Simulation summary

crystal  system  functional  remark  result
reaction Ru(C2H5)Cp(CO)2* → Ru(cyclo[CCHCHCHCH])(C2H5)(CO)2* + H* on Ru(0001) precovered with 7.5 NH per nm²  A = 1.59 nm²  harmonic transition-state theory on optB88-vdW//rev-vdW-DF2  the same calculation in rev-vdW-DF2 missed its lab check on clean surfaces' barriers; the layer has a lower arrangement that the search missed; may be too fast, as any rise to the separated fragments isn't counted  log10 kf(200 °C) in s⁻¹ 6.1; log10 kf(300 °C) in s⁻¹ 7.2; log10 kf(400 °C) in s⁻¹ 7.9; log10 of the reactive sticking coefficient at 300 °C, neglecting site blocking by the layer 0.0
reaction Ta((CH3)3CN)(N(CH3)2)3(NH3)* → Ta((CH3)3CN)(HN(CH3)2)(N(CH3)2)2(NH2)* on N-terminated ε-TaN(10-11)  -  harmonic transition-state theory on r²SCAN+rVV10//rev-vdW-DF2  the same calculation in rev-vdW-DF2 missed its lab check on barriers; a pose with a barely broken bond is lower; further bonds break past the saddle  log10 kf(200 °C) in s⁻¹ 4.3; log10 kf(300 °C) in s⁻¹ 6.0; log10 kf(400 °C) in s⁻¹ 7.2
surface reaction Ni(CH2CHCH2)(ads) + O(ads) → Ni(ads) + CH2CHCH2O(ads) on Ni(111)  -  harmonic transition-state theory on RPBE//rev-vdW-DF2  only an estimate, as no saddle converged  log10 of the forward rate constant in site⁻¹ s⁻¹ at 200 °C and unit coverages -8.4; log10 of the forward rate constant in site⁻¹ s⁻¹ at 300 °C and unit coverages -4.8; log10 of the forward rate constant in site⁻¹ s⁻¹ at 400 °C and unit coverages -2.3; log10(k_rev/s⁻¹) at 300 °C, per site at unit coverages 7.5
the reaction Al(hfac)* → Al* + hfac* on Cu(111)  hfac: hexafluoroacetylacetonate  harmonic transition-state theory on rev-vdW-DF2  this method missed its lab check on barriers  log10 kf(200 °C) in s⁻¹ -8.9; log10 kf(300 °C) in s⁻¹ -4.8; log10 kf(400 °C) in s⁻¹ -2.1; log10(k_rev/s⁻¹) at 300 °C, per site at unit coverages 13.1
the reaction CH3CH2I* → CH2CH2I* + H* on Rh(111) precovered with 3.0 PF3 per nm²  1.01 nm² cell  harmonic transition-state theory on RPBE//rev-vdW-DF2  further bonds break past the saddle  log10 kf(200 °C) in s⁻¹ -0.8; log10 kf(300 °C) in s⁻¹ 1.5; log10 kf(400 °C) in s⁻¹ 3.1
conversion of surface-bound Ir(N,N′-dimethylacetamidinato)(CO)2 into Ir(CH3NC(CH3)NCH2)(CO)2* and an adsorbed H atom on a (111) iridium surface with a coadsorbed CO layer of 5.6 per nm²  1.61 nm² cell, Me-amd: N,N'-dimethylacetamidinate  harmonic transition-state theory on optB88-vdW//rev-vdW-DF2  the same calculation in rev-vdW-DF2 missed its lab check on clean surfaces' barriers; may be too fast, as any rise to the separated fragments isn't counted  log10 kf(200 °C) in s⁻¹ 2.3; log10 kf(300 °C) in s⁻¹ 3.8; log10 kf(400 °C) in s⁻¹ 4.9
the reaction Cu(Me-amd)* → Cu* + Me-amd* on Al/Cu-terminated η2-CuAl(001) (axes b < c < a)  Me-amd: N,N'-dimethylacetamidinate  harmonic transition-state theory on optB88-vdW//rev-vdW-DF2  the same calculation in rev-vdW-DF2 missed its lab check on barriers  log10 kf(200 °C) in s⁻¹ 8.8; log10 kf(300 °C) in s⁻¹ 9.5; log10 kf(400 °C) in s⁻¹ 10.0; log10(k_rev/s⁻¹) at 300 °C, per site at unit coverages 5.8; log10 of the reaction probability per gas-surface collision at 300 °C 0.0
surface reaction MoF6_ads → MoF5_ads + F_ads on Mo(321) with 5.4 × 10¹⁴ cm⁻² of preadsorbed Al  A = 1.11 nm²  harmonic transition-state theory on RPBE//rev-vdW-DF2  may be too fast, as any rise to the separated fragments isn't counted  log10 kf(200 °C) in s⁻¹ 13.0; log10 kf(300 °C) in s⁻¹ 13.0; log10 kf(400 °C) in s⁻¹ 13.0; log10 of the reaction probability per gas-surface collision at 300 °C 0.0
the reaction WF6* + Zn* → WF5* + ZnF* on W(110)  -  harmonic transition-state theory on r²SCAN+rVV10//rev-vdW-DF2  the same calculation in rev-vdW-DF2 missed its lab check on barriers; an adsorbed state has a lower form, perhaps behind a barrier; only an estimate, as no saddle converged; further bonds break past the saddle  log10 of the forward rate constant in site⁻¹ s⁻¹ at 200 °C and unit coverages 11.9; log10 of the forward rate constant in site⁻¹ s⁻¹ at 300 °C and unit coverages 11.8; log10 of the forward rate constant in site⁻¹ s⁻¹ at 400 °C and unit coverages 11.8
AlH(CH3)2* decomposition to Al(CH3)2* + H* over Al/Sc-terminated Al3Sc(111) with 10.3 atoms/nm² of predeposited scandium  A = 1.16 nm²  harmonic transition-state theory on rev-vdW-DF2  this method missed its lab check on clean surfaces' barriers; the program warned about an electronic state; it may split as it lands  log10 kf(200 °C) in s⁻¹ 12.8; log10 kf(300 °C) in s⁻¹ 13.0; log10 kf(400 °C) in s⁻¹ 13.1
the reaction CH3CHCHC(CH3)O* → CH3CCHC(CH3)O* + H* on Co/Si-terminated CoSi2(110)  -  harmonic transition-state theory on r²SCAN+rVV10//rev-vdW-DF2  the same calculation in rev-vdW-DF2 missed its lab check on barriers  log10 kf(200 °C) in s⁻¹ 5.3; log10 kf(300 °C) in s⁻¹ 6.7; log10 kf(400 °C) in s⁻¹ 7.7; log10(k_rev/s⁻¹) at 300 °C, per site at unit coverages 4.9; log10 of the reaction probability per gas-surface collision at 300 °C 0.0
reaction CO* → C* + O* on Al-terminated D023-ZrAl3(110)  -  harmonic transition-state theory on RPBE//rev-vdW-DF2  no saddle was found on the path  log10 kf(200 °C) in s⁻¹ 5.1; log10 kf(300 °C) in s⁻¹ 6.3; log10 kf(400 °C) in s⁻¹ 7.2; log10(k_rev/s⁻¹) at 300 °C, per site at unit coverages -2.4; log10 of the reaction probability per gas-surface collision at 300 °C -4.0
surface reaction RuF5* → RuF4* + F* on aluminum-terminated RuAl(100) precovered with 5.6 CH3/nm²  A = 1.07 nm²  harmonic transition-state theory on r²SCAN+rVV10//rev-vdW-DF2  the same calculation in rev-vdW-DF2 missed its lab check on clean surfaces' barriers; the layer rearranges into a higher form than its reference, and a lower one may exist  log10 kf(200 °C) in s⁻¹ 6.1; log10 kf(300 °C) in s⁻¹ 7.4; log10 kf(400 °C) in s⁻¹ 8.3; log10(k_rev/s⁻¹) at 300 °C, per site at unit coverages -7.4
CH3N(CH3)CH(O)CHN(CH3)CH3(ads) → CH3N(CH2)CHCH(O)N(CH3)CH3(ads) + H(ads) on the Co(0001) surface  -  harmonic transition-state theory on r²SCAN+rVV10//rev-vdW-DF2  the same calculation in rev-vdW-DF2 missed its lab check on barriers  log10 kf(200 °C) in s⁻¹ 3.3; log10 kf(300 °C) in s⁻¹ 5.0; log10 kf(400 °C) in s⁻¹ 6.2; log10(k_rev/s⁻¹) at 300 °C, per site at unit coverages 3.0
dissociation of adsorbed HCHO into adsorbed HCO and H on Si/Ti-terminated C54 TiSi2(131) (a < b < c setting)  -  harmonic transition-state theory on RPBE//rev-vdW-DF2  -  log10 kf(200 °C) in s⁻¹ 3.8; log10 kf(300 °C) in s⁻¹ 5.4; log10 kf(400 °C) in s⁻¹ 6.5; log10(k_rev/s⁻¹) at 300 °C, per site at unit coverages 7.0; log10 of the reaction probability per gas-surface collision at 300 °C 0.0
the reaction NH3* + F* → NH2* + HF* on Mo/Si-terminated tetragonal MoSi2(110)  -  harmonic transition-state theory on r²SCAN+rVV10//rev-vdW-DF2  the same calculation in rev-vdW-DF2 missed its lab check on barriers  log10 of the forward rate constant in site⁻¹ s⁻¹ at 200 °C and unit coverages -0.6; log10 of the forward rate constant in site⁻¹ s⁻¹ at 300 °C and unit coverages 1.6; log10 of the forward rate constant in site⁻¹ s⁻¹ at 400 °C and unit coverages 3.1; log10(k_rev/s⁻¹) at 300 °C, per site at unit coverages 10.2